DFT results

Calculations on the second intermediate in the aqueous cleavage of the Ta-O bond of TaO(OH)2-OTaO(OH)2 (a cluster model of Ta2O5) by two HF (3 further explicit waters, etchant at 1 mol/L, its parts already together, a path on which the metal first binds the new group; at this point: with the bond whole and a new group other than water on the metal) with ωB97M-V/SMD//B3LYP-D4 yield a Ta-O Wiberg bond order (bond to the leaving group) of 0.89.